| Formula | Method | Remark | Result |
|---|---|---|---|
| ZnSe(110)–Hf interface | r²SCAN | - | interface energy -0.24 J/m² |
| In0.5Al0.1875Ga0.3125P/GaAs heterostructure, coherently strained to (001)-oriented GaAs | HSE06+SOC | - | electron barrier from the first layer into the second -0.294 eV; hole barrier from the first layer into the second -0.562 eV; calculated first layer's gap 2.160 eV; calculated second layer's gap 1.304 eV |
| LaYO3/Ba0.5Sr0.5ZrO3 on Ba0.5Sr0.5ZrO3(001) | a dielectric-dependent hybrid+SOC | this method failed a lab check: barrier for electrons | electron barrier from the first layer into the second -1.692 eV |
| ZnO(0001)A/Si(111), coincidence cell 2 | r²SCAN+rVV10 | this method missed its lab check | conduction offset (film less substrate) 0.05 eV |